Calculated properties

Hf2VIn [P4/mmm] | DFT-r2SCAN | cell volume per atom: 20 Å3/atom